{"compound": "Ni4Au", "space_group": "R-3m", "system": "at 4 GPa", "method": "EAM (force field)", "lowest ω_opt(Γ) (< 0 if imaginary) [cm^-1]": 50.57}
{"compound": "ordered PbHg0.5Zn0.5S2", "space_group": "P3m1", "method": "HSE06 hybrid DFT", "calculated VBM–CBM gap [eV]": 1.42}
{"compound": "CaSn2Se3", "space_group": "Immm", "method": "AM05", "electron band mass [m₀]": 0.17}
{"compound": "CeNI", "space_group": "P4/nmm", "method": "r2SCAN+D3(BJ)", "direction-averaged hole mass mh (harmonic mean) [m₀]": 0.647}